At the PBEsol ΔSCF on r2SCAN+rVV10 geometries level, a surface Si atom (bonded to 4 Si; 3.3 Å below the surface's top heavy atom; one of 8 alike) of 2×1-reconstructed Si(100) slab with both atoms of every dimer singly Br-terminated (remark: its lab check passed, but had no case like this) shows a Si 2p3/2 CEBE (vs. vacuum, calibrated to one measured line) of 104.69 eV and a Si 2p3/2 core-level shift with respect to the substrate line of -0.07 eV.

At the HSE06 ΔSCF on r2SCAN+rVV10 geometries level, a surface Si atom (bonded to O and 2 C, and to O of the adsorbate; 1.4 Å below the adsorbate-free surface's top heavy atom) beside reacted benzaldehyde (turned into C8H9O (with CH3 from the slab, on Si)) on α-cristobalite SiO$_2$(101) with OSiMe3 and OH coverages of 2.4 and 2.4 nm⁻² (coverage 0.61 × 10¹⁴ cm⁻²) (remark: its lab check passed, but had no case like this; one of several forms of this termination; other products may be lower) shows a Si 2p3/2 BE (vs. E$_{vac}$ of the adsorbate-free surface, one-point calibration to experiment) of 106.25 eV and a Si 2p3/2 core-level shift with respect to the substrate line of -1.61 eV.